Calculated properties

- Sc2CuGa3 [P3m1]: r²SCAN volume 17 Å³/atom
- rhombohedral Au₆MgBa₂Si [R3̄m]: r²SCAN volume 24 Å³/atom